DFT results

## Li2AcAlS4 [I-42m]
LDA results
TD-DFT reflectivity R at λ = 58.4 nm: 7.1 %
TD-DFT reflectivity R at λ = 30.4 nm: 0.25 %
TD-DFT optical penetration depth δp at λ = 58.4 nm: 14.4 nm
TD-DFT optical penetration depth δp at λ = 30.4 nm: 157.2 nm

## WRe2C2 [P63/mmc]
r2SCAN results
TD-DFT reflectivity R at λ = 58.4 nm: 42.2 %
TD-DFT reflectivity R at λ = 30.4 nm: 0.61 %
TD-DFT optical penetration depth δp at λ = 58.4 nm: 4.3 nm
TD-DFT optical penetration depth δp at λ = 30.4 nm: 23.9 nm

## Re2OsIr [Pmm2]
r2SCAN results
TD-DFT reflectivity R at λ = 58.4 nm: 44.2 %
TD-DFT reflectivity R at λ = 30.4 nm: 0.95 %
TD-DFT optical penetration depth δp at λ = 58.4 nm: 3.6 nm
TD-DFT optical penetration depth δp at λ = 30.4 nm: 23.1 nm

## MoRe2Os [Pmm2]
r2SCAN results
TD-DFT reflectivity R at λ = 58.4 nm: 47.0 %
TD-DFT reflectivity R at λ = 30.4 nm: 0.64 %
TD-DFT optical penetration depth δp at λ = 58.4 nm: 4.1 nm
TD-DFT optical penetration depth δp at λ = 30.4 nm: 15.9 nm

## MoRe4B3 [Cmcm]
r2SCAN results
TD-DFT reflectivity R at λ = 58.4 nm: 41.3 %
TD-DFT reflectivity R at λ = 30.4 nm: 0.57 %
TD-DFT optical penetration depth δp at λ = 58.4 nm: 4.6 nm
TD-DFT optical penetration depth δp at λ = 30.4 nm: 23.3 nm

## LiAlSiS4 [I-4]
LDA results
TD-DFT reflectivity R at λ = 58.4 nm: 8.5 %
TD-DFT reflectivity R at λ = 30.4 nm: 0.20 %
TD-DFT optical penetration depth δp at λ = 58.4 nm: 22.6 nm
TD-DFT optical penetration depth δp at λ = 30.4 nm: 380.7 nm

## MoReOsB6 [Ama2]
r2SCAN results
TD-DFT reflectivity R at λ = 58.4 nm: 44.8 %
TD-DFT reflectivity R at λ = 30.4 nm: 1 %
TD-DFT optical penetration depth δp at λ = 58.4 nm: 5.6 nm
TD-DFT optical penetration depth δp at λ = 30.4 nm: 22.2 nm